First-principles data

crystal & symmetry & method & remark & magnetic moment [μB/atom] \\
\hline
Ti2TaS5 & Cmcm & r2SCAN+rVV10 & - & 0.0 \\
Co$_{3}$RhPt$_{2}$ & R32 & r²SCAN & - & 1.3 \\
NiTe$_{3}$ & R-3 & r2SCAN+rVV10 & - & 0.0 \\
TaPt2B & P63/mmc & r²SCAN & - & 0.0 \\
NaBaOsReO$_{6}$ & F-43m & HSE06 & - & 0.0 \\
Ti$_{5}$Mn$_{4}$ & I4/mmm & PBEsol & the magnetic order is undecided & 0.0 \\
InGeSe & R-3m & r2SCAN+rVV10 & - & 0.0 \\
Rb3Ba5Ni4Ir4O24 & P-6m2 & r²SCAN & the magnetic order is undecided & 0.0 \\
Ag$_{2}$HgZnBr$_{4}$ & I-42m & r²SCAN & - & 0.0 \\
ZrTa$_{3}$Fe$_{7}$Co & P3m1 & PBEsol & - & 0.1 \\
MgTiTe & P3m1 & r2SCAN+rVV10 & the magnetic order is undecided & 0.2 \\
Fe$_{6}$Al$_{5}$Ge & P2/m & r²SCAN & - & 0.0 \\
AmCo$_{2}$ & I4$_{1}$/amd & r²SCAN & - & 1.4 \\
Ca$_{2}$ZrS$_{4}$ & Pbam & r2SCAN+rVV10 & - & 0.0 \\
FeOsO4 & C2/m & r2SCAN+U & - & 0.0 \\
Zr$_{2}$TiVMo$_{4}$N$_{3}$ & P4/mmm & r²SCAN & - & 0.0 \\
Te$_{2}$S & P3$_{1}$ & r2SCAN+rVV10 & - & 0.0 \\
Ag$_{4}$O(SeO$_{4}$) & I-4 & HSE06 & - & 0.0 \\
LiSc$_{3}$Ga$_{2}$H$_{4}$ & P4/mmm & r²SCAN & - & 0.0 \\
V$_{2}$SiSe$_{5}$ & C2/m & r2SCAN+rVV10 & the magnetic order is undecided & 0.0 \\
Cu2P & Fm-3m & r2SCAN+rVV10 & - & 0.0 \\
Y$_{2}$Cr$_{2}$S$_{5}$ & P2/c & r2SCAN+rVV10 & - & 0.0 \\
Ta$_{2}$Ni$_{8}$Cu$_{2}$Zn$_{5}$Al$_{3}$ & R-3m & r²SCAN & - & 0.0 \\
SrCuScF$_{6}$ & P4mm & r²SCAN & the magnetic order is undecided & 0.0 \\